First-principles data

| Crystal | Symmetry | Functional | Largest atomic moment [μB] | Magnetisation [T] | Lead of parallel spins over the best other order [meV per magnetic atom] |
|---|---|---|---|---|---|
| Mo2Sr3O5I2 | I4/mmm | DFT (r2SCAN) | 1.29 | 0.00 | -406 |